Simulation summary

Within WC, MoFeCo2P2 [P-62m] is found to have a computed bandgap of 0.00 eV.

Nb5CN4 [R-3m] (at 5 GPa) was studied in GGA-PBEsol, where its V/N equals 10.5 Å³/atom.

Bi₃AlO₆ [R3] (+3% equibiaxial strain in (0001), other strain components zero) was studied in GGA-PBE, where its average nearest-neighbor distance ⟨dNN⟩ equals 2.086 Å, its minimum first-shell distance around O equals 1.956 Å and its first-shell O bond distance (max.) equals 2.065 Å.

Within GGA-PBEsol, TiW₃Al₂C₂ [P3̄m1] (P3̄m1 ordering, 0% unlike pairs) is found to have a density ρ of 10.68 g cm⁻³, an average nearest-neighbor distance ⟨dNN⟩ of 2.272 Å, a unit-cell edge length a of 2.995 Å and a lattice constant c of 27.13 Å.